Simulation summary

Formula  Space group  System  Theory  Remark  Result
alpha-AlF3 (01-12), 6-fold coordinated site  -  reaction Al* + 3 F* + 3 SiI4(g) → Al vacancy + AlI3(g) + 3 SiFI3(g) at a top Al atom (originally bonded to 6 F), lateral cell area of 1.92 nm²  RPBE//r²SCAN+rVV10  r2SCAN+rVV10 missed its lab check on which materials etch  overall reaction energy per removed atom 2.70 eV
NiSi2  Fm-3m  Y diffusion via vacancies, substituting for Ni, as a complex with a vacant Ni site  optB86b-vdW on r²SCAN geometries  not checked against measurements; activation energies built on it missed their lab check  3D migration barrier 3.06 eV; peak energy of the highest impurity–vacancy exchange step, measured from the most strongly bound impurity–vacancy pair 3.05 eV
yttrium-doped Hf0.25Zr0.75O2 in the polar Pca2_1 phase, Y on 6.25% of cation sites with compensating V_O on 1.56% of O sites  -  zero stress, one Zr23Hf7Y2O63 special quasirandom structure (SQS)  r²SCAN+rVV10  -  cell volume normalised by the number of cation sites 34.06 Å^3; average anion off-centering along the polar direction, relative to the fluorite sites 0.272 Å
MoP  P-6m2  C trapped at a vacancy of P  PBEsol on rescaled r²SCAN geometries  not checked against measurements  base-10 logarithm of the number of vacancies per host atom needed to bind half of the carbon atoms at 100 °C -63.5; base-10 logarithm of the number of vacancies per host atom needed to bind half of the carbon atoms at 400 °C -35.5; base-10 logarithm of the number of vacancies per host atom needed to bind half of the carbon atoms at 800 °C -22.5
bare hexagonal La2O3(0001)  -  reaction La* + 3 HCl(g) + 2 NH3(g) → La vacancy holding 3 H + LaCl3(NH3)2(g) at a top La atom (originally bonded to 6 O), 1.20 nm² cell  r²SCAN+rVV10  not checked against measurements  overall reaction energy per removed atom -3.31 eV
B1 PbS  -  Cr interstitial defect  r²SCAN+rVV10 with HSE06 band edges  a lower state may be missing; a further charge may be stable; this method missed its lab check  lowest thermodynamically stable charge state 0.00 e
reaction Al(acac)(CH3)2* → Al(acac)(CH3)* + CH3* on Al/Cu-terminated θ-CuAl2(101)  -  acac: acetylacetonate  RPBE//rev-vdW-DF2  -  saddle-point energy with respect to the gaseous reactant 1.34 eV
pristine AlN(11-20)  -  reaction N2H4(g) → N2H3* + H* (dissociative adsorption; N2H3 goes to the Al atom and H to the N atom) at two bonded surface atoms (bare Al and bare N), periodic cell with a 1.07 nm² cross section  transition-state theory on RPBE//r²SCAN+rVV10  r2SCAN+rVV10 missed its lab check on barriers  common logarithm of the reaction rate in s⁻¹ per open site under 1 Torr of reactant gas at 1100 °C 1.6; common logarithm of the reaction rate in s⁻¹ per open site under 1 Torr of reactant gas at 1350 °C 1.7; common logarithm of the reaction rate in s⁻¹ per open site under 1 Torr of reactant gas at 1600 °C 1.8; log10 of the first-order rate constant in s⁻¹ for barrier crossing from the adsorbed state at 1100 °C 8.7; log10 of the first-order rate constant in s⁻¹ for barrier crossing from the adsorbed state at 1350 °C 9.5; log10 of the first-order rate constant in s⁻¹ for barrier crossing from the adsorbed state at 1600 °C 10.1
TiSi2  Fddd  off-center S_Ti, a < b < c  LAK + defect scattering theory  not checked against measurements; only metastable, as the same atoms are lower as a pair  Tr(Δρ_0)/(3c) (c → 0) 27.1 μΩ cm per at.%
the reactant complex of the gas-phase reaction MoO2(acac)2 + cyclo[NHSiH2NHSiH2] → MoO(cyclo[NSiH2NHSiH2])(acac)2(OH)  -  singlet; second reactant: a molecular model of a silazane ring of two Si; surface modeled: silicon nitride; acac: acetylacetonate  ωB97X-D3(BJ)  a structure keeps a stray imaginary mode  ΔS(298 K, 1 bar) relative to separated reactants -168.5 J/(mol K)
amorphous In-Ga-Zn-O (In:Ga:Zn = 1:1:2)  -  H atom (neighbours Ga at 1.64 Å (which has 4 O), In at 2.21 Å (4 O); nearest O at 2.40 and 2.51 Å) at interstitial H (charge -1; as H on metal; nearest metals Ga at 1.6 Å, In at 2.2 Å, Zn at 2.6 Å, Zn at 2.7 Å and Ga at 3.6 Å)  LAK on r²SCAN geometries  such values missed their lab check, which had only other elements; a learned potential made the glass; usually not the lowest form at this charge; includes a lasting rearrangement of the glass  nuclear quadrupole coupling constant C_Q of ²H 0.053 MHz; electric field gradient asymmetry parameter 0.41
magnesium-doped Hf0.25Zr0.75O2 in the polar Pca2_1 phase, Mg on 6.25% of cation sites with compensating V_O on 3.12% of O sites  -  zero stress, one Zr23Hf7Mg2O62 SQS supercell, coherent switching path through the t-phase  r²SCAN+rVV10  not checked against measurements  ferroelectric switching barrier 23.5 meV per formula unit; energy of the polarization-reversed state with respect to the starting state, for a fixed dopant arrangement 5.9 meV per formula unit; spontaneous polarisation along c, taken as half the switched charge 45.1 μC/cm2
amorphous In-Ga-Zn-O (In:Ga:Zn = 2:3:1)  -  Zn atom (bonded to 4 O at 1.95 to 2.04 Å), quenched sample no. 8, free of defects  r²SCAN with semicore states  such values missed their lab check; a learned potential made the glass  ⁶⁷Zn C_Q -20.4 MHz
otherwise hydrogen-terminated Si(110) surface  -  band of the symmetric Si-H stretch of SiH3 bonded to Si (one mode per cell) at the reacting site after the step Si2H6(g) → SiH3* + SiH3* (at two bonded surface atoms (bare Si and bare Ge)), lateral cell size 1.3 nm²  r²SCAN+rVV10  the product may have lower forms  average interatomic distance in the bonds that stretch 1.487 Å; interatomic force constant along the bond axis, from the Cartesian Hessian 16.4 eV/Å²
a-InGaZnO4 obtained at a quenching rate of 3 K ps⁻¹  -  O atom (bonded to 3 Ga; 3.56 Å from the defect) at an O vacancy with one H 3.7 Å away (charge -1; as H on metal; the missing O was bonded to 1 In, 1 Ga and 2 Zn; the metals nearest to the vacant site are Ga at 1.2 Å, Ga at 1.7 Å, Ga at 2.8 Å, Zn at 3.0 Å and In at 3.3 Å)  LAK on r²SCAN geometries  such values missed their lab check; a learned potential made the glass; it may ionize in a larger cell; metals trap two of the electrons, and in HSE06 such forms are almost never as stable as charge +1  NQCC C_Q for ¹⁷O 3.38 MHz
amorphous In-Ga-Zn-O (In:Ga:Zn = 3:1:1)  -  O vacancy with one H 2.4 Å away (charge 0; as H on metal; the missing O was bonded to 3 In and 1 Ga; the metals nearest to the vacant site are Ga at 1.6 Å, In at 2.3 Å, In at 2.5 Å, In at 3.6 Å and Ga at 3.8 Å)  HSE  not checked against measurements; a learned potential made the glass; it may ionize in a larger cell  energy relative to the average of the two neighboring charge states (positive if this form is never stable) 1.27 eV
antipolar Pbca phase of HfO2 with Mg and Mo substituted on 6.25% and 6.25% of the cation sites, respectively  -  zero stress, one Hf28Mg2Mo2O64 special quasirandom structure (SQS)  LDA  not checked against measurements  minimum pseudocubic lattice parameter 4.929 Å; intermediate pseudocubic lattice constant 4.990 Å; longest pseudocubic lattice constant 5.156 Å
gaseous IrCp(CO)(py)  -  name: carbonyl(cyclopentadienyl)(pyridine)iridium  binary-encounter-Bethe (BEB) theory on G0W0 levels//ωB97X-D3(BJ)  not checked against measurements  electron-impact TICS at 8 eV 1.04 Å²; electron-impact TICS at 10 eV 2.86 Å²; electron-impact TICS at 12 eV 5.21 Å²; electron-impact TICS at 15 eV 9.36 Å²; electron-impact TICS at 20 eV 17.0 Å²; electron-impact TICS at 30 eV 28.0 Å²
BAs (F-43m) with Zn on 3.12% of the B sites (1.1×10²¹ cm⁻³)  -  periodic array of neutral dopants, at the undoped r2SCAN lattice, site symmetry -43m  r²SCAN  not checked against measurements  average first-shell distance around zinc 2.261 Å; displacement of the Zn atom from its ideal lattice site 0.00 Å; avg. NN bond length of the replaced host atom (undoped) 2.072 Å
AlSc  Pm-3m  Ga-for-Al substitution, chemical potentials bounded by the elemental phases or spontaneous vacancy formation, competing compounds not considered  r²SCAN  not checked against measurements  defect formation energy of dissolved Ga, Sc-rich chemical potentials, bulk Ga reference -1.25 eV; defect formation energy of dissolved Ga, Al-rich chemical potentials, bulk Ga reference -0.26 eV
β-Si3N4(0001) functionalized with NH2 at 6.0/nm² and NH at 6.0/nm²  -  band of the symmetric N-H stretch of weakly hydrogen-bonded NH2 bonded to Si (3 modes per cell) at the reacting site before the step N-H* + Si(nPr)(OMe)3 → N-Si(nPr)(OMe)2* + MeOH, lateral cell size 1.5 nm²  r²SCAN+rVV10  -  average interatomic distance in the bonds that stretch 1.011 Å; interatomic force constant along the bond axis, from the Cartesian Hessian 41.8 eV/Å²; H-bond length d(H···N) 2.24 Å
Ti-N bond breaking by aqueous HBr etchant on surface-oxidized Ti nitride (surface cluster model Ti(OH)3-NHTi(OH)3)  -  3 extra explicit H2O, [preassociated etchant] = 1 M, via initial coordination of the entering group to the metal  r²SCAN-D4/SMD//B3LYP-D4  this method missed its lab check; no saddle was found, so a constrained structure stands in for it; includes the metal's uptake of water; the metal may hold too few waters; forms with a further bridge, which can be much lower, were left out  free energy of the second transition state (Ti–N bond breaking) relative to the isolated reactants at 25 °C -25.9 kJ mol⁻¹
InAl3As4  P-43m  Re on In's site, an ordered alloy  r²SCAN  the spin is unsure  Re site-projected magnetic moment inside the PAW augmentation sphere, defect charge -1 0.50 Bohr magnetons
monoclinic HfO2  P21/c  F on O's site next to Nb on Hf's site, charge 0, spin 1, on the O site with 3 Hf at a mean 2.08 Å, about C1 symmetry, nucleus: Nb with 6 O at 2.09 to 2.27 Å and 1 F at 2.22 Å, part of the defect and with the most spin  PBEsol on HSE06 geometries  not checked against measurements  ⁹³Nb quadrupole coupling constant e²Qq/h -45.8 MHz